Computed values

## WTc3 [P42/mmc], (201) surface
r2SCAN meta-GGA results
surface energy: 3.03 J/m²

## In2Al3As5 [C2]
r2SCANh, of the electrons alone, at long wavelengths results
birefringence: 0.025
refractive index: 2.997